famatinite Cu3SbS4 (space group I-42m); LDA; density of states N(E) averaged over approximately EF ± 0.4 eV 0.303 states/eV per atom
(112̄0)-oriented GaAl₂N₃ surface (space group P3̄m1, no. 164), 8.7-Å-thick slab; PBEsol; surface energy 2.8 J m-2